Compound	Space group	Theory	Valence-band split-off energy [eV]	Spin splitting of the valence band [meV]	Coefficient α of the SOC-induced valence-band spin splitting [eV Å]	Conduction band spin-splitting energy [meV]	SOC-induced spin-splitting parameter α (conduction band) [eV Å]
Cu2CdSiTe2S2	C2	r²SCAN+SOC	0.20	6	0.33	0.00	0.17